Computed values

## Ti₂WCo₆Ni₃ in R3m, No. 160
DFT (LDA) results
electronic density of states near the Fermi level (within about 0.4 eV): 1.019 states/eV per atom

## AuSnSb in P4̄3m, No. 215
hybrid DFT (HSE06) results
remark: doubtful
electronic density of states near the Fermi level (within about 0.4 eV): 0.368 states/eV per atom